The reaction O-H* + SiHCl3 → O-SiHCl2* + HCl on methylated amorphous SiO2 with 2.8 Si-CH3/nm² and 1.4 OH/nm² (model of SiOCH) (10 Pa gas pressure, 1.45 nm² cell) was studied in transition-state theory on HSE06-D3(BJ)//r2SCAN+rVV10 (remark: not checked against measurements; one patch of a glass that a learned potential made; the slab may have a lower form), where its Arrhenius-form activation energy for release of the gaseous product from the surface at 250 °C equals 0.18 eV and its log10[k_des(product) (s⁻¹)] at 250 °C equals 12.3.